Computed values

[v2-sregTM] Ca2LaInSi (space group I4mm), -1% biaxial strain in the (001) plane: density of states within about 0.2 eV of the Fermi energy = 0.985 states/eV per atom
[HSE06] Pd2AuSn (space group No. 123) (remark: doubtful: it relaxed to a cell whose proportions differ from the given one's by over 8%): density of states within about 0.2 eV of the Fermi energy = 0.311 states/eV per atom, avg. Fermi velocity vF = 7.488 10⁵ m/s, shear modulus (VRH average) = 27.90 GPa, Hill Young's modulus EH = 78.76 GPa, C11 = 211.7 GPa, C12 = 81.03 GPa